We ran r2SCAN+U on Ca2Co3O8 [P-1, No. 2] and found that its calculated E_g (direct) is 1.62 eV. When electrons in gallium telluride [R-3m, No. 166] is calculated with HSE06 + SOC, the 600 K Seebeck coefficient when doped to 1e+18 carriers per cubic centimeter is -508 uV/K, the 600 K Seebeck coefficient when doped to 1e+19 carriers per cubic centimeter is -313 uV/K and the 600 K Seebeck coefficient when doped to 1e+20 carriers per cubic centimeter is -136 uV/K. We ran r2SCAN+rVV10 on AsInSr [Pnma, No. 62] (at 300 kelvin) and found that its frequency ω at which the normalized cumulative κ_L reaches 50% is 39 1/cm and its frequency ω at which the normalized cumulative κ_L reaches 90% is 93 1/cm. When O10Sn3Sr4 [I4/mmm, No. 139] is calculated with r²SCAN, the centre of the most intense infrared absorption band is 248 1/cm, the absolute infrared intensity of the most intense band is 2782 km/mol, the total IR intensity is 12175 km/mol and the frequency of the highest polar LO mode is 783 1/cm. We ran r²SCAN on Ag5F6Na [C2/m, No. 12] (remark: has imaginary modes; without LO-TO splitting) and found that its maximum zone-center phonon frequency (no LO-TO splitting) is 293 1/cm. We ran r2SCAN+U on Mg2Ni3O8 [C2/m, No. 12] (at 600 kelvin) and found that its median phonon mean free path for heat conduction is 25 nm, its median heat-carrier speed is 4.5 km s⁻¹ and its thermal-conductivity-weighted median phonon lifetime is 5.0 ps. We ran HSE06 + SOC on holes in Cd2ZnTe3 [Cc] and found that its 600 K Seebeck coefficient when doped to 1e+18 carriers per cubic centimeter is 556 uV/K, its 600 K Seebeck coefficient when doped to 1e+19 carriers per cubic centimeter is 360 uV/K, its 600 K Seebeck coefficient when doped to 1e+20 carriers per cubic centimeter is 176 uV/K and its 600 K Seebeck coefficient when doped to 1e+21 carriers per cubic centimeter is 56 uV/K. We ran r²SCAN on Cu2Se2SiTe2Zn [Fmm2, No. 42] and found that its E_f is -0.3 eV per atom. When Ba3Fe2O9Pt [P63mc, No. 186] is calculated with r2SCAN+U, the vibrational free energy F_vib at T = 50 K is 53 meV per atom, the vibrational free energy F_vib at T = 100 K is 51 meV per atom, the vibrational free energy F_vib at T = 200 K is 39 meV per atom, the vibrational free energy F_vib at T = 298 K is 19 meV per atom, the vibrational free energy F_vib at T = 600 K is -82 meV per atom and the vibrational free energy F_vib at T = 1000 K is -273 meV per atom. When Ag2SiSnTe4 [Fmm2, No. 42] (at 300 kelvin) is calculated with r2SCAN+rVV10, the phonon thermal conductivity along the a axis is 0.52 W m⁻¹ K⁻¹, the κ_ph ∥ b is 0.72 W m⁻¹ K⁻¹ and the c-axis phonon thermal conductivity k_ph is 0.34 W m⁻¹ K⁻¹. We ran r²SCAN on double perovskite Ba2O6SbSc (at 600 kelvin) and found that its frequency ω at which the normalized cumulative κ_L reaches 50% is 71 1/cm and its frequency ω at which the normalized cumulative κ_L reaches 90% is 267 1/cm. When NaBa3RuO6 [R-3c] is calculated with r²SCAN, the E_f is -2.4 eV per atom.